## oxygen vacancy after NH addition in the near-interface region of an all-amorphous SiO$_2$-on-InGaZnO$_4$ stack (model #2), depth in a-InGaZnO$_4$ = 0.5 Å, relative to interface 1
HISS results
remark: one site in one model; a metastable level in HSE06; the passivant doesn't stay bonded at the defect; includes a wider rearrangement of the stack; the same calculation in HSE06 missed its lab check
transition level above valence band of amorphous InGaZnO4 (+3/+2): 1.47 eV